Relaxed structures from a DFT study of S on N's site next to a vacancy of B in BN (F-43m)

They can include metastable forms, forms that only their symmetry keeps from distorting, and reference structures, such as a clean host or a free molecule. Many lattices were held, and may come from another functional. Learned potentials proposed many of the starting structures, and made any amorphous part.

A supercell with the defect (107 B, 107 N and 1 S atoms, charge +1, net moment 1 μB), relaxed in HSE06:
215
Lattice="0 10.8294 0 -10.8294 0 0 0 0 10.8294" pbc="T T T"
B -10.825 0 -0.001
B -3.602 0.006 0
B -5.4 1.821 0
B -1.807 1.807 0.001
B -7.217 3.608 0.005
B -3.61 3.611 0.004
B -0.006 3.602 0
B -9.031 5.39 0.007
B -5.409 5.409 0.016
B -1.819 5.402 0
B -3.607 7.219 0.004
B -5.395 9.032 0.006
B -7.161 7.153 0.139
N -9.918 0.894 0.894
N -6.294 0.927 0.908
N -2.701 0.901 0.902
N -8.12 2.707 0.904
N -4.505 2.711 0.906
N -0.902 2.702 0.902
N -9.932 4.504 0.907
N -6.313 4.506 0.912
N -2.711 4.507 0.906
N -8.117 6.274 0.945
N -4.507 6.315 0.911
N -0.923 6.294 0.907
N -6.282 8.118 0.943
N -2.705 8.121 0.903
N -4.505 9.932 0.906
N -0.887 9.918 0.891
N -9.989 7.986 0.964
N -7.985 10.021 0.985
B -9.024 0 1.8
B -5.4 0.009 1.812
B -10.828 1.801 1.803
B -7.211 1.815 1.81
B -3.603 1.806 1.807
B -9.025 3.602 1.811
B -5.408 3.608 1.813
B -1.806 3.604 1.808
B -7.211 5.384 1.836
B -3.607 5.409 1.813
B -0.008 5.401 1.813
B -9.022 7.182 1.835
B -5.387 7.212 1.835
B -1.81 7.212 1.808
B -10.815 9.023 1.79
B -7.188 9.019 1.835
B -3.601 9.025 1.809
B -1.797 10.827 1.802
N -8.113 0.908 2.711
N -4.504 0.906 2.711
N -0.898 0.898 2.702
N -9.927 2.702 2.706
N -6.312 2.711 2.714
N -2.705 2.706 2.709
N -8.121 4.499 2.722
N -4.51 4.512 2.714
N -0.906 4.505 2.711
N -9.932 6.294 2.728
N -6.311 6.311 2.721
N -2.709 6.315 2.713
N -8.118 8.118 2.709
N -4.5 8.122 2.721
N -0.9 8.114 2.704
N -9.916 9.918 2.692
N -6.296 9.934 2.727
N -2.7 9.927 2.705
B -7.212 0.006 3.617
B -3.603 0.002 3.61
B -9.025 1.807 3.611
B -5.409 1.809 3.614
B -1.804 1.804 3.608
B -7.217 3.607 3.621
B -3.609 3.61 3.614
B -0.003 3.604 3.611
B -9.025 5.402 3.624
B -5.411 5.413 3.623
B -1.809 5.411 3.613
B -7.216 7.216 3.619
B -3.606 7.218 3.619
B -0.003 7.212 3.615
B -9.021 9.022 3.607
B -5.402 9.024 3.623
B -1.803 9.025 3.607
B -10.827 10.827 3.602
N -9.927 0.901 4.506
N -6.313 0.909 4.514
N -2.705 0.904 4.51
N -8.121 2.71 4.514
N -4.512 2.711 4.515
N -0.904 2.706 4.51
N -9.931 4.507 4.516
N -6.318 4.516 4.522
N -2.711 4.513 4.515
N -8.123 6.317 4.518
N -4.514 6.319 4.521
N -0.908 6.315 4.513
N -9.928 8.121 4.509
N -6.316 8.124 4.517
N -2.708 8.122 4.512
N -8.121 9.929 4.51
N -4.506 9.931 4.515
N -0.9 9.927 4.505
B -9.025 0.006 5.407
B -5.409 0.008 5.412
B -1.805 0.002 5.408
B -7.217 1.815 5.412
B -3.609 1.809 5.414
B -0.003 1.806 5.408
B -9.028 3.611 5.415
B -5.415 3.616 5.42
B -1.81 3.61 5.413
B -7.223 5.42 5.423
B -3.615 5.416 5.42
B -0.008 5.409 5.412
B -9.029 7.219 5.412
B -5.419 7.223 5.423
B -1.815 7.218 5.411
B -7.218 9.03 5.412
B -3.61 9.029 5.414
B -0.005 9.025 5.406
N -8.121 0.917 6.304
N -4.511 0.909 6.316
N -0.906 0.906 6.309
N -9.931 2.711 6.31
N -6.318 2.717 6.319
N -2.711 2.711 6.316
N -8.127 4.518 6.322
N -4.519 4.52 6.323
N -0.91 4.512 6.315
N -9.936 6.315 6.311
N -6.328 6.328 6.331
N -2.717 6.319 6.319
N -8.128 8.128 6.317
N -4.518 8.127 6.323
N -0.916 8.122 6.304
N -9.931 9.932 6.31
N -6.315 9.936 6.312
N -2.71 9.931 6.311
B -7.213 0.031 7.192
B -3.608 0.008 7.213
B -0.007 0.009 7.205
B -9.024 1.821 7.205
B -5.412 1.818 7.217
B -1.809 1.809 7.214
B -7.222 3.619 7.223
B -3.615 3.616 7.22
B -0.008 3.608 7.212
B -9.041 5.409 7.214
B -5.423 5.424 7.228
B -1.818 5.412 7.216
B -7.236 7.236 7.229
B -3.618 7.223 7.224
B -0.03 7.212 7.191
B -9.031 9.032 7.2
B -5.412 9.041 7.216
B -1.818 9.024 7.207
N -9.933 0.927 8.098
N -6.311 0.917 8.116
N -2.71 0.909 8.118
N -8.123 2.714 8.12
N -4.515 2.717 8.123
N -0.909 2.711 8.117
N -9.937 4.506 8.118
N -6.327 4.527 8.132
N -2.717 4.516 8.123
N -8.144 6.331 8.138
N -4.527 6.328 8.132
N -0.916 6.311 8.115
N -9.968 8.118 8.086
N -6.337 8.144 8.141
N -2.713 8.124 8.121
N -4.507 9.936 8.119
N -0.922 9.934 8.101
N -8.119 9.97 8.086
B -9.02 0.038 8.989
B -5.388 0.031 9.017
B -1.813 0.006 9.017
B -7.215 1.817 9.019
B -3.607 1.815 9.022
B -0.006 1.815 9.016
B -9.029 3.608 9.022
B -5.418 3.619 9.027
B -1.816 3.607 9.022
B -7.235 5.422 9.04
B -3.618 5.42 9.027
B -0.032 5.384 9.016
B -9.164 7.152 8.966
B -5.425 7.236 9.041
B -1.814 7.216 9.02
B -3.608 9.03 9.023
B -0.031 9.019 8.992
B -7.166 9.164 8.971
N -10.01 10.021 9.789
N -8.117 0.91 9.922
N -4.499 0.917 9.926
N -0.906 0.908 9.918
N -9.929 2.707 9.925
N -6.315 2.714 9.928
N -2.71 2.71 9.926
N -8.127 4.511 9.932
N -4.517 4.518 9.932
N -0.918 4.499 9.926
N -9.97 6.274 9.921
N -6.333 6.332 9.949
N -2.713 6.317 9.928
N -4.513 8.128 9.932
N -0.904 8.118 9.923
N -2.705 9.929 9.925
N -6.282 9.97 9.924
S -8.375 8.355 10.18
B -7.185 0.038 10.825
B -9.022 1.807 10.826
B -0.03 7.182 10.827
B -1.802 9.022 10.825
